Calculated properties

Calculations on Ru7SSi8 (P1) (middle impurity pair) with HSE06 (remark: doubtful: it includes the strain energy of another functional's geometry) yield an interaction energy of the pair (negative for attraction) of -1.236 eV.
Calculations on Na4Ca2Ge2ICl11 (P1) (close pair) with CHGNet 0.3.0 (machine-learned potential) yield an interaction energy of the pair (negative for attraction) of 0.021 eV.
With PBEsol, we obtain for Nb2HgTl5S8 (C2) (middle impurity pair) an interaction energy of the pair (negative for attraction) of -0.835 eV.
Calculations on WTa3Ca3N7Cl (Cm) (middle impurity pair) with r2SCAN+SOC (remark: doubtful: it includes the strain energy of another functional's geometry) yield an interaction energy of the pair (negative for attraction) of -3.390 eV.
With HSE03, we obtain for PtTi7C5 (Cm) (well-separated dopants) (remark: doubtful: it includes the strain energy of another functional's geometry) an interaction energy of the pair (negative for attraction) of 1.042 eV.
Calculations on HgCd5SbSe5 (R3) (well-separated dopants) with r²SCAN yield an interaction energy of the pair (negative for attraction) of -0.035 eV.
Calculations on W8Ge2GaSi13 (I4mm) (short dopant–dopant distance) with PBEsol (remark: doubtful: the reference from which the result counts may be unsound) yield an interaction energy of the pair (negative for attraction) of 0.156 eV.
With SevenNet-0 (machine-learned potential), we obtain for Ir6MoTa5 (Cm) (middle impurity pair) an interaction energy of the pair (negative for attraction) of -0.173 eV.
Calculations on Cu4Zn2Sn2CSe7 (Cm) (far pair) with r²SCAN (remark: doubtful) yield an interaction energy of the pair (negative for attraction) of -0.097 eV.
Calculations on Cs8SeCl5Br2 (Imma) (middle impurity pair) with HSE12s (remark: doubtful: it includes the strain energy of another functional's geometry) yield an interaction energy of the pair (negative for attraction) of 0.023 eV.
Calculations on CoAl7Pd4 (Fd-3m) (well-separated dopants) with EAM (force field) yield an interaction energy of the pair (negative for attraction) of 0.009 eV.
Calculations on Re3Cl8F (Cm) (far pair) with r²SCAN (remark: doubtful: it includes the strain energy of another functional's geometry) yield an interaction energy of the pair (negative for attraction) of -0.394 eV.